formula, space group, functional, remark, result
AgSbSe, #62, HSE06, -, unit-cell parameter a 12.94 Å; b-axis lattice constant 4.326 Å; c-axis lattice parameter 6.375 Å; volumetric mass density 5.744 g/cc; mean nearest-neighbor separation 2.586 Å; smallest first-neighbour distance of antimony 2.551 Å
layered perovskite dipotassium nickel tetrafluoride, -, LDA, not the ground state, magnetization M 0.28 μB per atom